First-principles data

[DFT (r2SCAN)] Fe3GaIn2 in P4/mmm (remark: doubtful: it relaxed to a cell whose proportions differ from the given one's by over 8%): average DOS within approximately ±0.2 eV of the Fermi level = 0.596 states/eV per atom, spin polarisation near the Fermi level = -62.16 %, largest on-site spin moment = 2.629 μ_B, orbital moment of the most magnetic element = 0.069 μ_B
[DFT (r2SCAN)] trigonal Cu2MnAlO4 in #164: average DOS within approximately ±0.2 eV of the Fermi level = 0.261 states/eV per atom, spin polarisation near the Fermi level = 100 %, largest on-site spin moment = 3.801 μ_B
[DFT (LDA)] tetragonal Ta4Pt5Pd in #123: average DOS within approximately ±0.2 eV of the Fermi level = 0.697 states/eV per atom
[rMS-RPBEl] CaIr2In2 in I4/mmm, started as I4/mmm: average DOS within approximately ±0.2 eV of the Fermi level = 0.444 states/eV per atom, total energy with respect to the Fmmm structure = 1.62 meV/atom
[DFT (r2SCAN)] orthorhombic InGaP2 in #25: average DOS within approximately ±0.2 eV of the Fermi level = 0.352 states/eV per atom, average vF = 10.40 10⁵ m/s
[WC] tetragonal YAg2Si2 in #139: average DOS within approximately ±0.2 eV of the Fermi level = 0.214 states/eV per atom
[r²SCAN-L] Nb2Au in C2/m: average DOS within approximately ±0.2 eV of the Fermi level = 0.917 states/eV per atom
[hybrid DFT (HSE06)] rhombohedral Mg2RhAl3 in #166, under an applied pressure of 10 GPa: average DOS within approximately ±0.2 eV of the Fermi level = 0.256 states/eV per atom, VRH shear modulus G = 85.73 GPa, Hill Young's modulus EH = 213.3 GPa, single-crystal elastic constant C11 = 239.1 GPa, single-crystal elastic constant C12 = 74.49 GPa, single-crystal elastic constant C13 = 82.35 GPa
[DFT (PBEsol)] hexagonal HfNi7 in #187: average DOS within approximately ±0.2 eV of the Fermi level = 1.545 states/eV per atom, largest on-site spin moment = 0.322 μ_B
[GFN1-xTB (tight binding)] WC-type ZrSe in #187: average DOS within approximately ±0.2 eV of the Fermi level = 2.204 states/eV per atom, average vF = 0.549 10⁵ m/s, VRH shear modulus G = 27.54 GPa, Hill Young's modulus EH = 69.76 GPa, single-crystal elastic constant C11 = 87.98 GPa, single-crystal elastic constant C12 = 26.90 GPa
[DFT (r2SCAN)] monoclinic Co3Ni2Si5 in #12, at the lattice parameters of Co3Pt2Si5: average DOS within approximately ±0.2 eV of the Fermi level = 0.478 states/eV per atom
[vdW-DF3-opt2] tetragonal AgCu2I4 in #111, under biaxial strain of +1% in the (110) plane: average DOS within approximately ±0.2 eV of the Fermi level = 0.783 states/eV per atom
[MS0] monoclinic Y3Zn4Al2 in #12: average DOS within approximately ±0.2 eV of the Fermi level = 0.598 states/eV per atom
[DFT (PBEsol)] hexagonal Co3Ni in #194, uniaxial [1-100] strain of -2.4%, laterally clamped: average DOS within approximately ±0.2 eV of the Fermi level = 0.662 states/eV per atom, spin polarisation near the Fermi level = -53.69 %, largest on-site spin moment = 1.605 μ_B, strain energy per atom = 8.374 meV/atom, σ (uniaxial, tension positive) = -11.14 GPa
[DFT (r2SCAN)] tetragonal Ti5In4Ge in #123: average DOS within approximately ±0.2 eV of the Fermi level = 0.672 states/eV per atom
[rVV10] monoclinic HfPd2Se6 in #12: average DOS within approximately ±0.2 eV of the Fermi level = 0.211 states/eV per atom